Simulation summary

Calculations on hydrogen substituting for oxygen (H_O) in a-InGaZnO₄ at a low density of 5.24 g/cm³ (EF = E_CBM, μ referenced to ½O₂ and ½H₂) with HISS (remark: a learned potential made the glass; not checked against measurements) yield a formation energy spread (1σ) over sites at charge +1 of 0.33 eV. Calculations on a Cl atom (in ClSi; bonded to Si) of reacted SiCl2 (split into ClSi (on Si) and Cl (on Si)) on clean Si(100)-p(2×2) surface with asymmetric dimers (adsorbed at an areal density of 0.85/nm²) with PBEsol ΔSCF on r2SCAN+rVV10 geometries (remark: not checked against measurements; other products may be lower) yield a Cl 2p3/2 binding energy shift relative to Cl bonded to Si in gas-phase SiCl₂ of -1.89 eV. Calculations on the gas-phase reaction cyclo[CH(SiI3)CHCHCHCH] → cyclo[C(SiI2)CHCHCHCH] + HI with ωB97M(2)//PBE0-D3(BJ) (remark: not checked against measurements) yield a molar reaction enthalpy at 298 K of 268.2 kJ mol⁻¹. With transition-state theory on r2SCAN+rVV10, we obtain for the reaction [C5H6O2]H* + Hf(MeCp)2Me(OMe) → [C5H6O2]Hf(MeCp)2(OMe)* + CH4 (Hf(MeCp)2Me(OMe) = methoxo(methyl)bis(methylcyclopentadienyl)hafnium) at a full inhibitor layer of acetylacetone (enol) (bound by Hacac → C5H7O2* + ½ H2; 2.5 per nm²), less one molecule per cell, on bare Ru(0001) (1.57 nm² cell, gas at 10 Pa) (remark: not checked against measurements; with estimated vibrations) a log10 of the pre-exponential factor for the reaction from the adsorbed state in s⁻¹ at 250 °C of 10.5 and a common logarithm of the forward reaction rate coefficient (per second, from the adsorbed state) at 250 °C of -2.6. Calculations on an adsorbed Au monomer on clean α-Al₂O₃(0001) with rev-vdW-DF2 (remark: the same calculation in r2SCAN+rVV10 missed its lab check on metal adatoms) yield an E_ads (vs. isolated atom, negative = bound) of -1.015 eV. Calculations on the elementary step SiCH₃* + H* → CH₄* + Si* on NbSi₂(101̄2) with Si termination with r2SCAN+rVV10//rev-vdW-DF2 (remark: the same calculation in rev-vdW-DF2 missed its lab check) yield an activation energy relative to the separately adsorbed reactants of 2.45 eV. Calculations on the gas-phase dissociative electron attachment e⁻ + SnPhCl3 → SnCl3 + Ph⁻ with ωB97M-V//ωB97X-D3(BJ) (remark: not checked against measurements) yield a 0 K thermochemical threshold energy of 2.17 eV. Calculations on an As interstitial defect in C-type dysprosium sesquioxide (chemical potentials referenced to the elemental phases) with HSE06 hybrid DFT (remark: a lower state may be missing; the guest's 4f shell is frozen; not checked against measurements) yield a defect formation energy E^f for a mid-gap Fermi level of 4.28 eV, a favored charge state for the Fermi level at the gap center of 3 e, a formation energy at the VBM for charge state +3 of -3.93 eV, a formation energy at the VBM for charge state +1 of 1.79 eV, a formation energy at the VBM for charge state -1 of 8.88 eV and a formation energy at the VBM for charge state -3 of 16.91 eV. With HSE06 hybrid DFT, we obtain for F at an interstitial site in amorphous In-Ga-Zn oxide (In:Ga:Zn = 2:3:1 at. ratio) (site where it relaxes to a fluoride ion in the -1 charge state, F coordinated to Ga (1.88 Å) and Zn (1.97 Å), Fermi level at the CBM, relative to ½F₂) (remark: a learned potential made the glass; not checked against measurements; one site in one model; includes a lasting rearrangement of the glass) a ΔEf (charge -1) of -2.50 eV. Calculations on an isolated system of one neutral indium atom and one neutral iridium atom (most stable electronic state found, E = 0 for the dissociated atoms) with scalar-relativistic ωB97M-V (remark: not checked against measurements) yield an energy relative to the separated atoms at R = 0.9 Å of 463.1 eV and an energy relative to the separated atoms at R = 1 Å of 292.2 eV. With r2SCAN meta-GGA, we obtain for Mn hopping between interstitial positions in diamond (carbon) (path: the lowest for long-range travel, charge +1) (remark: a rival form or path lies close; a doubtful electronic state; this method missed its lab check) a migration barrier at a hydrostatic volumetric strain of -1.5% of 2.181 eV, a migration barrier at a hydrostatic volumetric strain of +1.5% of 2.051 eV, a migration energy at -2% biaxial strain in the (001) plane for the most favorable orientation of 2.221 eV and a migration energy at +2% biaxial strain in the (001) plane for the most favorable orientation of 1.837 eV. With HSE06//r2SCAN+rVV10, we obtain for (101̄0)-oriented β-phase Si₃N₄ with 3 F in place of each of 4.5 N atoms per nm² of its originally bare surface (cell area 1.32 nm²) (remark: a rebuilt layer, which a real surface needn't reach) a vacuum-referenced VBM of the slab's upper half of -8.68 eV and an E_CBM − E_vac for the slab's top half of -2.92 eV. With transition-state theory on r2SCAN+rVV10, we obtain for the reaction Al-O + H2O → Al-OH + H-O of one molecule with one Al-O bond in amorphous-phase MgAl₂O₄ (one typical scissile bond of 1.91 Å, first coordination shell of the attacked Al: 6 O, of the leaving O: 3 Al, 1 Mg at 91°, 95° and 166° from the bond) (remark: not checked against measurements; a learned potential made the glass; other bonds change too; may be several orders of magnitude too high; the search is unsure in glasses with a metal; no tunnelling or back reaction) a reaction rate per bond at 25 °C in equilibrium with a gas reservoir at 1 bar (log10 of the value in s⁻¹) of -31.9. With r2SCAN+rVV10, we obtain for the reaction Hf(CH3COO)2* + 2 F* → Hf vacancy + HfF2(CH3COO)2(g) at a top Hf atom (originally bonded to already come out onto the surface, 6.3 Å from its site, and has 6 F) on fluorinated monoclinic HfO₂(1̄11) surface at a F coverage of 18.3 nm⁻² (after surface restructuring, in a cell of 1.31 nm²) (remark: not checked against measurements; crowded by its periodic images; the surface has many rebuilt forms, and lower ones may exist; the surface is metastable, as it has a lower form) an energy change on desorption of the etch product of 3.77 eV. Calculations on the uncharged aqueous species [ZnCl(OH)(H₂O)₂] (distorted tetrahedral, singlet) with ωB97M-V/SMD//B3LYP-D4 with no outer waters yield a highest occupied orbital eigenvalue εH of -10.181 eV, a LUMO energy (may be a diffuse state) of 0.670 eV, a continuum solvation energy of -151.3 kJ mol⁻¹ and a dipole moment μ of 11.22 D. Calculations on a free-standing [110] nanowire (d = 0.75 nm) of TiN (titanium(III) nitride) (No. 225) (longitudinal transport at 300 K, one 14-atom Ti₇N₇ unit per period) with PBEsol on rescaled r2SCAN geometries (remark: not checked against measurements) yield a ballistic conductance at -0.2 eV relative to the Fermi level of 3.29 G₀, a ballistic conductance at -0.1 eV relative to the Fermi level of 2.91 G₀, a ballistic conductance at +0.1 eV relative to the Fermi level of 2.73 G₀ and a ballistic conductance at +0.2 eV relative to the Fermi level of 3.24 G₀. With transition-state theory on rev-vdW-DF2//r2SCAN+rVV10 (no better than guessing on published processes), we obtain for the initial uptake of bis(ethylcyclopentadienyl)ruthenium after the inhibitor acetic acid (100 Pa; a layer with a one-molecule gap in each cell wherever it stays, which leaves SiOCH with none) on clean W(110) vs. SiOCH modelled as methylated a-SiO₂ with 2.8 Si-CH₃/nm² and 1.4 OH/nm² (p_precursor = 10 Pa) (remark: this method missed its lab check on sticking probabilities; first steps on ideal surfaces, not a film's selectivity; one patch of a glass that a learned potential made; the slab may have a lower form; this approach missed its lab check on selectivity; uptake on SiOCH may be too high; uptake on W(110) is rough) a lg of the substrate-to-substrate uptake rate ratio, W(110) divided by SiOCH, T = 250 °C of -0.6 and a lg of the substrate-to-substrate uptake rate ratio, W(110) divided by SiOCH, T = 350 °C of -1.3. With r2SCAN meta-GGA, we obtain for B migration by the interstitial mechanism in Al (Fm-3m) (at the highest saddle for diffusion in three dimensions, B next to 6 Al) (remark: rough, from a coarse k-mesh) a trace of the relaxation volume tensor of 12.3 Å³. Calculations on a Zn atom (bonded to 4 O at 1.92 to 2.05 Å) in amorphous In-Ga-Zn oxide (In:Ga:Zn = 2:1:3) (defect-free, quenched sample 1) with r2SCAN with semicore states (remark: such values missed their lab check; a learned potential made the glass) yield a zinc-67 quadrupolar coupling C_Q of 21.9 MHz. Calculations on Ta(NMe2)5 adsorbed on α-cristobalite SiO2(101) with 4.9 single silanols per nm² (coverage 0.61 per nm², reacted: TaC10H31N5 (with H from the surface, on O)) with HSE06-D3//r2SCAN+rVV10 (remark: the same calculation in r2SCAN+rVV10 missed its lab check; other products may be lower) yield an adsorption energy with surface reaction, referenced to the gas-phase molecule (exothermic negative) of -1.88 eV. Calculations on the etch step (*Ge)3GeCl + HF(g) → (*Ge)2GeClF + *GeH (HF breaking the Ge-Ge back bond) on Ge(111) surface with each topmost Ge atom bonded to one Cl atom (in-plane cell area of 1.25 nm²) with transition-state theory on HSE06-D3(BJ)//r2SCAN+rVV10 (remark: r2SCAN+rVV10 missed its lab check on barriers) yield a log10 reaction rate (s⁻¹ per free site, from gas, 1 Torr, 25 °C) of -37.3, a log10 reaction rate (s⁻¹ per free site, from gas, 1 Torr, 250 °C) of -20.2, a log10 reaction rate (s⁻¹ per free site, from gas, 1 Torr, 600 °C) of -11.0 and a log₁₀[k(25 °C)/s⁻¹] for reaction from the adsorbed complex of -30.7. Calculations on the oxidation of Si(GeH₃)(OH)₂–GeH₃ (SiGe model cluster) at the Si–Ge bond by CH3COOOH(aq) (1 M etchant, +3 explicit H2O, multi-step oxidation) with ωB97M-V/SMD//B3LYP-D4 (remark: this method missed its lab check; the change with temperature is unreliable; ωB97M-V's barriers for Ge and SiGe are far above those from measured etch rates) yield a Δ‡G at 80 °C (greatest increase from the reactants or any preceding local minimum) of 85.7 kJ mol⁻¹ and a decadic logarithm of the Eyring–Polanyi rate per bond in s⁻¹ at 80 °C with etchant at 1 mol dm⁻³ of 0.2. Calculations on one Al atom filling a monovacancy 3.0 Å beneath the Mo(100) surface with BEEF-vdW on rescaled rev-vdW-DF2 geometries (remark: the same calculation in rev-vdW-DF2 missed its lab check on pure metals) yield a substitution energy E_sub (Al on the Mo site, elemental solid reference states) of -0.69 eV and an E_seg (vs. equivalent site 4.6 Å deep, negative when this site is preferred) of -0.54 eV. With rev-vdW-DF2, we obtain for CH₃CHCH₂(ads) → CH₃CCH₂(ads) + H(ads) on Al-terminated RuAl(100) (remark: not checked against measurements) an energy change of the surface reaction, each species adsorbed on its own of 0.47 eV. With r2SCAN meta-GGA, we obtain for a threefold-coordinated Si atom with one dangling bond and three Si neighbours, near the interface between Si₂N₂O and Si(001) (1.0 Å into the Si from interface 2, total charge +1, reaction: Si-H + H in a bond of the channel → bare Si + H2) (remark: one path at one site in one model; the H2 is bound to the site; the reactants have a lower arrangement; the same calculation in HSE06 missed its lab check) an ETS − EIS of 0.76 eV and a ΔE = E_final − E_initial of 0.52 eV. With rev-vdW-DF2, we obtain for an ordered monolayer of the alkyne C14H26 (R-C≡CH → RCC* + ½ H2, R = dodecyl) on adsorbate-free Cu(100) surface (remark: this kind of calculation missed its lab check) a packing density with the lowest energy per molecule among 3.94, 4.51 and 5.26 of 3.94 molecules/nm². Calculations on the uncharged aqueous species [NbOF(OH)₂(H₂O)₂] (S = 0 state in a distorted octahedral environment) with ωB97M-V/SMD//B3LYP-D4 with no outer waters yield a WBI of the Nb-F bond of 0.59, a Wiberg bond index (WBI) of the Nb–oxo bond of 1.83, a smallest Nb–O(hydroxide) Wiberg bond index (WBI) of 0.80, a largest Nb–hydroxide Wiberg bond order of 0.86, a minimum Nb–water Wiberg bond order of 0.17 and a maximum niobium–water bond order (Wiberg) of 0.27. Calculations on gaseous Si(NMe2)(OMe)2 (name: (dimethylamido)dimethoxosilicon) with ωB97M-V//ωB97X-D3(BJ) yield a contribution of silicon 3p atomic orbitals to the molecular orbital that loses an electron on vertical ionization of 34 %, a contribution of silicon 3s atomic orbitals to the molecular orbital that loses an electron on vertical ionization of 22 %, a contribution of nitrogen 2p atomic orbitals to the molecular orbital that loses an electron on vertical ionization of 18 %, a contribution of oxygen 2p atomic orbitals to the molecular orbital that loses an electron on vertical ionization of 10 %, a contribution of carbon 2p atomic orbitals to the molecular orbital that loses an electron on vertical ionization of 5 % and a share of the vertical-ionization hole orbital not accounted for by the isolated atoms' occupied shells of 5 %. Calculations on Pt on C's site in 4H-SiC (P63mc) (4H polytype, quasi-cubic (k) C site, charge +2, no free-carrier scattering, 1e20 defects/cm³) with HSE06 (partly with r2SCAN force constants) + T-matrix and Boltzmann transport (remark: the same calculation in r2SCAN missed its lab check on dopants that give free carriers; the defect's scattering is probably a little low; from a small supercell, whose images affect the defect strongly) yield an average phonon-defect scattering rate at 2 THz of 17 ns⁻¹, an average phonon-defect scattering rate at 3 THz of 670 ns⁻¹, an average phonon-defect scattering rate at 4 THz of 98 ns⁻¹, an average phonon-defect scattering rate at 6 THz of 51 ns⁻¹, an average phonon-defect scattering rate at 8 THz of 120 ns⁻¹ and an average phonon-defect scattering rate at 12 THz of 170 ns⁻¹. Calculations on the reactant complex of the gas-phase ligand exchange Si(CH3)3(N(CH3)2) + AlH3 → SiH(CH3)3 + AlH2(N(CH3)2) (total electron spin 0) with ωB97X-D3(BJ) yield an entropy difference ΔS vs. free reactants (298 K, 1 bar) of -170.9 J/(mol K) and a Hirshfeld charge of the first reactant fragment of 0.32 e. With r2SCAN meta-GGA, we obtain for an O atom (bonded to 2 In and 2 Zn; to 2 In and 3 Zn without the defect; 2.79 Å from the defect) at an O vacancy holding one H (charge -1; as H on metal; the missing O was bonded to 2 In and 2 Zn; nearest metals Zn at 1.8 Å, In at 2.0 Å, In at 2.3 Å, Zn at 2.4 Å and Zn at 3.3 Å) in amorphous In-Zn oxide (In:Zn = 1:3) (remark: not checked against measurements; a learned potential made the glass; it may ionize in a larger cell; metals trap two of the electrons, and in HSE06 such forms are almost never as stable as charge +1; without the cell's charged background, about 0.2 eV higher per unit of positive charge; with the core hole its sign may differ) an initial-state O 1s binding energy relative to the average for oxygen in the defect-free film of -0.21 eV and a ΔEB(O 1s, initial state) with respect to the same site in the defect-free cell of -0.50 eV. With ωB97M-V//ωB97X-D3(BJ), we obtain for O-atom loss on electron ionization of gaseous SiOCl(OH) (products: SiCl(OH)⁺ + O + 2 e⁻) (remark: not checked against measurements) a 0 K thermochemical threshold energy of 14.86 eV.